Calculated properties

r2SCAN meta-GGA gives CuHg$_2$GaS$_4$ (I-4, no. 82) (on the lattice of CuHg2GaSe4) a mean NN distance of 2.470 angstrom and an average of the 4 shortest interatomic distances from the S site of 2.554 angstrom.